Simulation summary

[DD-PBE0 on HSE06 geometries] 4H-SiC, vacancy–fluorine defect pair (V_Si–F_i), 4H polytype, charge -1, spin 1, on the hexagonal site of Si, about Cs symmetry: net spin on all the C atoms = 1.81 electrons, net spin on all the F atoms = 0.08 electrons, net spin on all the Si atoms = 0.10 electrons